First-principles data

[r²SCAN] Be5Si2N6 (space group Pmm2): average volume per atom = 7.7 A^3/atom